Calculated properties

formula	symmetry	case	method	remark	effective mass of electrons [m₀]
C6H18Cl4P2Si	P21/c	under an applied pressure of 1 GPa	r2SCAN+D3(BJ)	doubtful	2.46